Computed values

Task: estimate the HSE06 result for Cr2B in I4/mcm (at 4.5 GPa).
Answer: density of electronic states g(E) within roughly 0.2 eV on either side of the Fermi level 0.372 states/eV per atom

Task: estimate the HSEsol result for ThBi in R-3m.
Answer: density of electronic states g(E) within roughly 0.2 eV on either side of the Fermi level 0.778 states/eV per atom and average Fermi velocity 6.949 10⁵ m/s

Q: What does PBEsol+SOC give for PdTe5 in C2/m (+2% biaxial strain in the (001) plane)?
A: The density of electronic states g(E) within roughly 0.2 eV on either side of the Fermi level is 0.192 states/eV per atom.

Task: estimate the r²SCAN result for RhCo4Ga5 in P4/mmm, no. 123 (-0.5% uniaxial strain along [001]).
Answer: density of electronic states g(E) within roughly 0.2 eV on either side of the Fermi level 0.391 states/eV per atom, near-EF spin polarization 34.43 % and maximum local spin moment 0.608 μ_B

Task: estimate the OFR2 result for Ni3In in P6_3/mmc, no. 194 (no spin).
Answer: density of electronic states g(E) within roughly 0.2 eV on either side of the Fermi level 1.389 states/eV per atom and energy with respect to the ferromagnetically initialized state 6.29 meV per Ni atom

Q: What does HSE06 give for A15 V3Au in Pm-3n?
A: The density of electronic states g(E) within roughly 0.2 eV on either side of the Fermi level is 0.589 states/eV per atom.

Task: estimate the r²SCAN result for Mn2TiS4 in Cm, no. 8 (+1.6% biaxial strain in the (001) plane, other dimensions held).
Answer: density of electronic states g(E) within roughly 0.2 eV on either side of the Fermi level 0.232 states/eV per atom, near-EF spin polarization 79.36 %, maximum local spin moment 4.372 μ_B, strain energy 3.837 meV/atom and mean in-plane normal stress in the tension-positive convention 2.201 GPa

Task: estimate the HSE06 result for HfPd2In in P4/mmm.
Answer: density of electronic states g(E) within roughly 0.2 eV on either side of the Fermi level 0.370 states/eV per atom, average Fermi velocity 5.081 10⁵ m/s, VRH shear modulus G 40.47 GPa, modulus of elasticity (Hill average) 109.5 GPa, c11 180.2 GPa and c12 118.6 GPa

Q: What does r²SCAN+rVV10 give for WTiS2Se2 in P-6m2, no. 187 (+1.2% biaxial strain in the (0001) plane) (remark: doubtful: the average over energy may be far from the value at the Fermi level itself, and can even change the other way)?
A: The density of electronic states g(E) within roughly 0.2 eV on either side of the Fermi level is 0.469 states/eV per atom.

Q: What does PBEsol give for V6TaMn in Cmmm, no. 65?
A: The density of electronic states g(E) within roughly 0.2 eV on either side of the Fermi level is 1.321 states/eV per atom.

Q: What does r²SCAN+rVV10 give for Ni5AlSe2 in I4/mmm, no. 139?
A: The density of electronic states g(E) within roughly 0.2 eV on either side of the Fermi level is 0.520 states/eV per atom.

Q: What does r²SCAN-L give for W4Fe in I4/m, no. 87 (on the lattice of Cr4Fe)?
A: The density of electronic states g(E) within roughly 0.2 eV on either side of the Fermi level is 0.688 states/eV per atom, the near-EF spin polarization is 14.86 % and the maximum local spin moment is 1.275 μ_B.

Task: estimate the r²SCAN result for Ag5NiSn2 in R3m, no. 160.
Answer: density of electronic states g(E) within roughly 0.2 eV on either side of the Fermi level 0.342 states/eV per atom

Q: What does r²SCAN give for Ru3RhAl4 in Cmmm, no. 65?
A: The density of electronic states g(E) within roughly 0.2 eV on either side of the Fermi level is 0.595 states/eV per atom.

Q: What does r²SCAN give for TiWO5 in Amm2, no. 38 (-2% biaxial strain in the (010) plane)?
A: The density of electronic states g(E) within roughly 0.2 eV on either side of the Fermi level is 0.073 states/eV per atom and the mean in-plane normal stress in the tension-positive convention is -10.54 GPa.

Task: estimate the PBEsol result for La2Ir3CuGa4 in P-4m2 (+2% biaxial strain in the (110) plane).
Answer: density of electronic states g(E) within roughly 0.2 eV on either side of the Fermi level 0.693 states/eV per atom, strain energy 3.690 meV/atom and mean in-plane normal stress in the tension-positive convention 1.652 GPa